Calculated properties

## clean (0001) surface of β-Si<sub>3</sub>N<sub>4</sub>, Xe atom (bonded to Si of the surface) of reacted XeF2 (split into Xe (on Si) and 2 × F (on Si)), surface coverage 0.67 nm⁻²
r²SCAN ΔSCF on r²SCAN+rVV10 geometries results
remark: not checked against measurements; the surface is metastable, as it has a lower form; other products may be lower
initial-state part of the Xe 3d5/2 shift (relative to Xe bonded to 2 F in gaseous XeF2): -1.88 eV